Compound  Symmetry  System  Functional  Result
Cs6ZnSnTe6  Cm, monoclinic  -  PBE  calculated smallest direct gap 1.178 eV
YScSi2O7  C2  +3.6% biaxial strain in the (001) plane, other dimensions held  r2SCAN+D3(BJ)-ATM  mean electron effective mass 2.31 electron masses
SnGe  P3m1  -  GFN1-xTB (tight binding)  volume 28.5 Å³ per atom
half-Heusler YPtBi  -  -1% uniaxial strain along [111]  optB88-vdW  volume 25.6 Å³ per atom